tetragonal La2Ni4AlP3 in P-4m2
functional: PBEsol+DMFT
maximum long-time d-shell magnetic moment in the paramagnetic phase: 0.081 μB
largest instantaneous d-shell magnetic moment: 1.012 μB

V3Mn2Al2 in R-3m, (10-11) surface, 3.5 Å film
functional: r²SCAN
remark: doubtful
net magnetization: 0.99 μB/atom

W2Ru3Ir3 in Pm, Ag substituting for Ir (site 3 of 3), 1 in 12
functional: PET-OMat-S (machine-learned potential)
energy of substitution: 2.36 eV

hexagonal MoSeTe in P6_3mc, neutral vacant Te site, 24-atom cell, from the pure elements
functional: rev-vdW-DF2
formation enthalpy: 2.51 eV

tetragonal Co3Pd in I4/mmm, (100) face, 3.6 Å film
functional: MACE-MPA-0 (machine-learned potential)
specific surface energy: 1.92 J/m^2

chalcopyrite CdSiP2
functional: r²SCAN
calculated minimum direct energy gap: 1.604 eV
expt.: smallest direct gap = 2.71 eV (chalcopyrite, 90 K, thermoreflectance)

EuPt4In in F-43m, Y substituting for Eu, 1 in 4
functional: PBEsol
energy of substitution: -0.44 eV

tetragonal MnPd9Ga2 in P4/mmm, neutral Mn-on-Pd antisite (site 2 of 4), 48-atom cell
functional: r²SCAN
remark: not the ground state
mean outward relaxation of the nearest neighbours around the defect: -0.013 Å
largest host-atom relaxation distance: 0.120 Å

monoclinic MgZnGaPN4 in Pc
functional: r²SCAN
mean atomic volume: 10.8 Å3/atom

hexagonal WRh3 in P6_3/mmc, (10-10) face, 9.4 Å film
functional: r2SCAN+SOC
E_vac − EF: 4.84 eV

InGaS2 in P21/m, (010) surface, 5.5 Å film
functional: HSE06
calculated minimum direct energy gap: 2.345 eV

K2PbSnAs2 in P3m1, (11-20) surface, 10.5 Å film
functional: r2SCAN+rVV10+SOC
remark: doubtful: it includes the strain energy of another functional's geometry
specific surface energy: 0.55 J/m^2

B-Nb2O5, Y incorporated on the Nb sublattice, 25% Y
functional: HSE06
remark: doubtful
calculated largest energy gap near the Fermi level: 2.162 eV
expt.: Nb2O5 (phase not stated): band gap = 3.4 eV (n-type)

tetragonal Ca3LaSn12 in P4/mmm, neutral Sn-on-Ca antisite (site 2 of 2), 32-atom cell
functional: r²SCAN
mean outward relaxation of the nearest neighbours around the defect: -0.038 Å
largest host-atom relaxation distance: 0.106 Å

monoclinic Ca2AlBiO6 in P2_1/c, (010) face, 11.1 Å film
functional: HSE06
calculated minimum direct energy gap: 2.052 eV

Ga2Al2P3Sb in Amm2, Sn substituting for Sb, 1 in 4
functional: N12
remark: doubtful
total magnetic moment per cell: 0.217 μB
maximum atom-resolved spin moment: 0.032 μB

monoclinic AlIn3N3As in Pm
functional: SCAN
calculated bandgap energy: 0.00 eV

trigonal Ta2NbC3 in P-3m1
functional: r2SCAN+SOC
electronic density of states near the Fermi level (within about 0.4 eV): 0.300 states/eV per atom

monoclinic WCl4 in C2/m, Te incorporated on the Cl sublattice (site 1 of 3), 1 in 24
functional: PBE0-1/3
calculated highest occupied to lowest unoccupied eigenvalue gap: 2.202 eV
total magnetic moment per cell: 1 μB
maximum atom-resolved spin moment: 0.479 μB

tetragonal RbCl2F in P4/mmm
functional: HSE06
average electron effective mass: 0.61 mₑ

MgAgCl3 in P-31m, (10-10) surface, 11.4 Å film
functional: r²SCAN
specific surface energy: 0.24 J/m^2

tetragonal PtGaSi in P4/nmm, neutral Ga-on-Si antisite, 24-atom cell, from the pure elements
functional: PBEsol
formation enthalpy: 0.02 eV

MnTiVS4 in Cm
functional: PBEsol+DMFT
calculated bandgap energy: 0.00 eV

orthorhombic Ta2VRu5 in Pbam
functional: PET-OMat-S (machine-learned potential)
mean atomic volume: 14.9 Å3/atom